[DFT (r2SCAN)] Ba6Sr2Ag (space group P-6m2, hexagonal): magnetic moment = 0.00 μB per atom
[r2SCAN+U] ZnCoO(PO4) (space group P-1, triclinic): magnetic moment = 0.00 μB per atom
[DFT (r2SCAN)] KPuN2 (space group R-3m, rhombohedral): magnetic moment = 0.75 μB per atom
[DFT (r2SCAN)] Fe5RhPd4 (space group P4/mmm, tetragonal): magnetic moment = 1.82 μB per atom
[DFT (r2SCAN)] Rb2Np2O7 (space group Imma): magnetic moment = 0.00 μB per atom
[r2SCAN+rVV10] CeTe2Br2 (space group C2/m, monoclinic): magnetic moment = 0.00 μB per atom
[DFT (r2SCAN)] AgAu2F8 (space group C2, monoclinic): magnetic moment = 0.09 μB per atom
[DFT (r2SCAN)] AuIn2PuO8 (space group C2/m, monoclinic): magnetic moment = 0.00 μB per atom
[r2SCAN+rVV10] MnPdTe4 (space group C2/m): magnetic moment = 0.00 μB per atom
[DFT (r2SCAN)] SrPu2O8 (space group C2/m, monoclinic): magnetic moment = 0.00 μB per atom
[r2SCAN+rVV10] C14H14MnN4O4 (space group Iba2, orthorhombic): magnetic moment = 0.00 μB per atom
[r2SCAN+U] Sr3LaMn4O12 (space group Pmm2, orthorhombic): magnetic moment = 0.00 μB per atom